Calculations on tetragonal LiMnSb in #129 with r2SCAN (remark: without LO-TO splitting) yield a top zone-centre optical mode of 308 cm-1.
Calculations on orthorhombic Ir2Si in #62 with r2SCAN (remark: without LO-TO splitting) yield a top zone-centre optical mode of 371 cm-1.
With r2SCAN, we obtain for orthorhombic Pr3IrO7 in #63 (remark: has imaginary modes; without LO-TO splitting) a top zone-centre optical mode of 668 cm-1.
With r2SCAN, we obtain for orthorhombic Ba2BiF8 in #44 (remark: without LO-TO splitting) a top zone-centre optical mode of 444 cm-1.